Calculations on orthorhombic IrPtSi₂ [Pmc2₁, #26] ((1,1) superlattice) with HSEsol yield a density of states within about 0.4 eV of the Fermi level of 0.109 states/eV per atom.

Calculations on orthorhombic LaScSiZr [Amm2, #38] ((1,1) superlattice) with BEEF-vdW yield a density of states within about 0.4 eV of the Fermi level of 1.260 states/eV per atom.

With HSE06+D3(BJ), we obtain for trigonal HfSe₄V [P3̄m1, #164] ((1,1) superlattice) a net magnetic moment of 0.17 μB/atom.

With PBEsol, we obtain for CaMgPb2P4 [P2221] (2 + 2 superlattice) a volume of 28.3 Å³/atom.

With PBEsol, we obtain for orthorhombic Co₄Pd [Immm, #71] a formation energy of 0.06 eV/atom.

With MS0, we obtain for tetragonal CoCr₆Rh [P4̄m2, #115] ((2,2) superlattice) (remark: doubtful: the cell isn't fully relaxed) a formation energy of 0.23 eV/atom.

With r²SCAN, we obtain for monoclinic InPbTi₄ [C2/m, #12] ((2,2) superlattice) a density of states within about 0.4 eV of the Fermi level of 0.985 states/eV per atom.

With r²SCAN, we obtain for tetragonal AuCoCuNi₂ [P4mm, #99] ((1,1) superlattice) a density of states within about 0.4 eV of the Fermi level of 0.948 states/eV per atom, a spin polarisation near the Fermi level of -61.45 % and a largest spin moment on one atom of 2.075 μB.